Simulation summary

Calculations on Be$_2$Sn$_2$P$_3$Sb (C2) with vdW-DF2 yield a lowest zone-center optical phonon frequency (negative if imaginary) of 85.68 cm^-1.
With MACE-MPA-0+D3(BJ) (machine-learned potential), we obtain for Ag$_2$TeBr$_6$ (R$\bar{3}$) a lowest zone-center optical phonon frequency (negative if imaginary) of 23.83 cm^-1.
With PET-MAD-S 1.6 (machine-learned potential), we obtain for Ba$_2$CaMgCd$_2$N$_2$As$_2$ (Cm) a lowest zone-center optical phonon frequency (negative if imaginary) of 49.47 cm^-1.
With PET-MAD-S 1.6 (machine-learned potential), we obtain for BaCaP (P4/nmm) a lowest zone-center optical phonon frequency (negative if imaginary) of 65.59 cm^-1.
Calculations on AuAgNi$_2$In (R3m) with MACE-MPA-0 (machine-learned potential) yield a lowest zone-center optical phonon frequency (negative if imaginary) of 49.18 cm^-1.
Calculations on Lu$_2$Pd$_5$B$_4$ (Fmmm) with PET-OMat-S (machine-learned potential) yield a lowest zone-center optical phonon frequency (negative if imaginary) of -64.93 cm^-1.
With DFT (PBEsol), we obtain for ZnRhTe (F-43m) a lowest zone-center optical phonon frequency (negative if imaginary) of 140.6 cm^-1.
With DFT (PBEsol), we obtain for CaAsF (Cmcm) a lowest zone-center optical phonon frequency (negative if imaginary) of 96.21 cm^-1.
Calculations on Sn2PtS6 (C2/m) with PET-OMat-S+D3(BJ) (machine-learned potential) yield a lowest zone-center optical phonon frequency (negative if imaginary) of 69.38 cm^-1.
With hybrid DFT (HSE06), we obtain for YRh$_2$B$_2$C (I4/mmm) a lowest zone-center optical phonon frequency (negative if imaginary) of 109.7 cm^-1.
Calculations on B2CSe (I-42d) with SevenNet-0 (machine-learned potential) yield a lowest zone-center optical phonon frequency (negative if imaginary) of 238.1 cm^-1.
Calculations on Ti5AlC2 (P-6m2) with PET-OMAD-S (machine-learned potential) yield a lowest zone-center optical phonon frequency (negative if imaginary) of 75.26 cm^-1.
With DFT (PBEsol), we obtain for Rb$_3$Nb$_2$S$_{11}$ (C2/c) (cell parameters taken from K$_3$Nb$_2$S$_{11}$) a lowest zone-center optical phonon frequency (negative if imaginary) of 24.42 cm^-1.
With EAM (force field), we obtain for CoAg5Al (I4mm) a lowest zone-center optical phonon frequency (negative if imaginary) of 48.14 cm^-1.
Calculations on Mg$_4$AlGaO$_7$ (P6$_3$/mmc) with SevenNet-0 (machine-learned potential) yield a lowest zone-center optical phonon frequency (negative if imaginary) of 32.74 cm^-1.
Calculations on Li$_3$GaN$_2$ (Ia$\bar{3}$) (biaxial ε$_∥$ = -3%, (110) plane) with DFT (PBEsol) yield a lowest zone-center optical phonon frequency (negative if imaginary) of 153.5 cm^-1, an average electronic part of the relative permittivity of 5.069 and a long-wavelength index of refraction (isotropic average) of 2.251.